Within DFT-PBEsol, BaCuSb (space group P6₃/mmc, #194) (remark: doubtful) is found to have a c of 9.410 angstrom. Measurements on BaCuSb (P63/mmc) find a = 4.614, c = 9.412 Å (BeZrSi type).

Within DFT-HSE06, In₃N₂Sb (space group P31m, #157) (under uniaxial strain of -1% in the [0001] direction) is found to have a theoretical electronic band gap of 0.00 eV.